Computed values

[DFT-PBEsol] Ti2N2O (Cc), (010) surface, 7.7 Å film: ionization energy = 6.33 eV
[HSE06@PBE] rhombohedral GeSi3 (R3m), (11-20) slab, 7.8 Å film, hydrogen-capped: ionization energy = 5.02 eV
[PBE0@PBE] rhombohedral Li4PCl (R-3m), (11-20) slab, 10.5 Å film: ionization energy = 4.89 eV
[DFT-PBE] tetragonal LaSi2NbO8 (I-4m2), (100) slab, 6.9 Å film: ionization energy = 7.29 eV
[hybrid DFT (HSE06)] monoclinic HfTiN2Cl2 (P2_1/m), nanosheet, 1 layer: ionization energy = 6.99 eV
[WC] orthorhombic KAuS (Cmcm), (100) slab, 6.3 Å film: ionization energy = 4.60 eV
[LAK] WSSe, point defect Cr_W in a sheet, 14.3% Cr (remark: doubtful): ionization energy = 5.18 eV
[PBE+D3] hexagonal Li3P (P6_3/mmc), (11-20) slab, 4.2 Å film: ionization energy = 3.25 eV
[DFT (LDA)] rhombohedral BiSbTe3 (R3m), nanosheet, 3 layers (remark: doubtful): ionization energy = 4.95 eV
[DFT (LDA)] rhombohedral MgAl2N2 (R-3m), (11-20) slab, 6.1 Å film: ionization energy = 4.09 eV
[DFT (r2SCAN)] tetragonal YScN2 (P4/nmm), (100) slab, 6.7 Å film: ionization energy = 3.18 eV
[hybrid DFT (HSE06)] Al2SeS, point defect Sb_Se in a sheet, 1 in 9: ionization energy = 5.63 eV